First-principles data

1. amorphous Ga-Zn mixed oxide with a molar Ga-to-Zn ratio of 2:1, Zn atom (bonded to 4 O; 3.92 Å from the defect) at interstitial H (charge -1; as a hydroxyl; nearest metals Zn at 2.3 Å, Ga at 2.5 Å, Ga at 3.1 Å, Zn at 3.4 Å and Ga at 3.4 Å): DFT-r2SCAN (remark: such values missed their lab check; a learned potential made the glass; metals trap two of the electrons) quadrupole coupling C_Q of ⁶⁷Zn 11.6 MHz, field-gradient asymmetry η 0.69
2. tetragonal SrTiO3 (space group I4/mcm), Ag on Ti's site, charge 0, spin 1/2, about C1 symmetry, nucleus: O with 1 Ti at 1.85 Å, 1 Ag at 2.11 Å and 2 Sr at 2.58 to 2.64 Å, 2.11 Å from the atom with the most spin: DFT-HSE06 (remark: this charge is never the stable one; some of the distortion may be the host's own) isotropic ¹⁷O hyperfine coupling a -84.0 MHz, axial ¹⁷O hyperfine coupling b (A∥ = a + 2b) -30.6 MHz, quadrupole coupling eQVzz/h of ¹⁷O -4.49 MHz, field-gradient asymmetry η 0.05, net spin on the atom (in its Voronoi cell) 0.186 electrons, net s spin on the atom (in its PAW sphere) 0.011 electrons
3. H loss from N(CH$_3$)$_2$* to give CH$_3$NCH$_2$* and H* on the Al-terminated (110) facet of Al$_3$Ta already carrying 17.2 Al adatoms per nm², slab area 1.4 × 10⁻¹⁴ cm² per cell: rev-vdW-DF2 (remark: this method missed its lab check on clean surfaces' barriers; the barrier may be too high, as the path starts above the reactants' lowest state; the saddle has no imaginary mode on a rigid slab) activation barrier from the adsorbed reactant 1.78 eV, energy of the transition state less that on the clean surface, both relative to the gas 0.43 eV
4. 4H-SiC (P63mc) with Tl on 1.56% of the Si sites (7.6×10²⁰ cm⁻³), periodic array of neutral dopants, site beside 4 C (hexagonal), at the undoped r2SCAN lattice, site symmetry 3m, no spin-orbit coupling: TASK on r²SCAN geometries (remark: not checked against measurements; another form is close in energy, and other methods may prefer it; its carriers are neither clearly free nor bound) magnetic moment per dopant 0.87 μB, magnetic moment on Tl 0.06 μB, magnetic moment on Tl's neighbors 0.25 μB
5. intermediate of the gas-phase ligand exchange Ru(CH2CHCH2)2(cod) + BH3 → RuH(CH2CHCH2)(cod) + BH2CH2CHCH2, singlet, with both the old and the new bonds; cod: 1,5-cyclooctadiene: PBE0-D3(BJ)//ωB97X-D3(BJ) (remark: not checked against measurements) enthalpy at 298 K relative to the separated reactants -94.8 kJ/mol
6. 4H-SiC (space group P63mc), Si on C's site next to vanadium (V, which isn't a vacancy) on Si's site, in its lowest form at each charge: DFT-HSE06 (remark: not checked against measurements) change in formation energy at a hydrostatic volume change of -1.5% (charge -1, Fermi level at the valence band top) 400 meV, change in formation energy at a hydrostatic volume change of +1.5% (charge -1, Fermi level at the valence band top) -393 meV, change in formation energy at -2% biaxial strain in the (001) plane (charge -1, Fermi level at the valence band top) 1093 meV, change in formation energy at +2% biaxial strain in the (001) plane (charge -1, Fermi level at the valence band top) -1248 meV, change in formation energy at -1% strain under uniaxial stress along [100] in the most favourable orientation (charge -1, Fermi level at the valence band top) 158 meV, change in formation energy at +1% strain under uniaxial stress along [100] in the most favourable orientation (charge -1, Fermi level at the valence band top) -272 meV
7. a single Fe adatom on Au(111): transition-state theory on RPBE with r²SCAN+rVV10's prefactor (remark: the same calculation in r2SCAN+rVV10 missed its lab check on barriers) rate per path of hopping in the easiest direction (25 °C) 1e+11 s⁻¹
8. wurtzite ZnO doped with 8.33% Cd on the cation sites, (0001)-oriented film at -1% biaxial strain, single Zn$_{44}$Cd$_4$O$_{48}$ special quasirandom structure: DFT-r2SCAN (remark: not checked against measurements) static permittivity perpendicular to c (at fixed strain) 8.96, static permittivity along c (at fixed strain) 9.77
9. GaAs, As-on-Ga antisite paired with a Be dopant on a Ga site (As$_{\mathrm{Ga}}$–Be$_{\mathrm{Ga}}$), charge 0, spin 1/2, about Cs symmetry, nucleus: Ga with 4 As at 2.45 to 2.46 Å, 14.16 Å from the atom with the most spin: DFT-HSE06 (remark: the isotropic part lacks core polarization) principal ⁶⁹Ga hyperfine value (smallest in size) 30.3 MHz, principal ⁶⁹Ga hyperfine value (middle in size) 31.4 MHz, principal ⁶⁹Ga hyperfine value (largest in size) 31.8 MHz
10. polar orthorhombic (Pca21) HfO2 with Ca on 6.25% of the cation sites and compensating vacancies on 3.12% of the O sites, (111) film at -2% biaxial strain, one quasi-random Hf30Ca2O62 cell, uniform polarization reversal with the polar and spacer layers swapping roles: DFT-PBEsol (remark: the same calculation in r2SCAN+rVV10 missed its lab check; real films switch at far lower fields) intrinsic coercive field from the path's steepest slope (forward) 9.1 MV/cm, intrinsic coercive field from the path's steepest slope (backward) 5.8 MV/cm
11. baddeleyite (ZrO$_2$), Cl dopant on an O site paired with a Si dopant on a Zr site (Cl$_{\mathrm{O}}$–Si$_{\mathrm{Zr}}$), charge 0, spin 1/2, on the O site with 3 Zr at a mean 2.09 Å, about C1 symmetry, nucleus: Zr with 7 O at 2.05 to 2.31 Å, 3.3 Å from the atom with the most spin: r²SCAN on HSE06 geometries (remark: hardly checked against measurements for such a metal; this charge is never the stable one; the orbital term is left out, and may be large; the isotropic part lacks core polarization; in a test radical the isotropic part was over 25% off the all-electron value) axial ⁹¹Zr hyperfine coupling b (A∥ = a + 2b) -1.11 MHz
12. alpha-quartz SiO$_2$, P dopant on a Si site paired with an interstitial H atom (P$_{\mathrm{Si}}$–H$_{\mathrm{i}}$), spin-polarized, total moment 1 μB at charge state -1 and 0 μB at charge state -2, not the lowest-energy structure but a metastable one at charge state -1: DD-r²SCAN (remark: one charge is never the lowest (negative U); the pair isn't bound at some charges) transition level above valence band (-1/-2) 6.76 eV, transition level below conduction band (-1/-2) 3.82 eV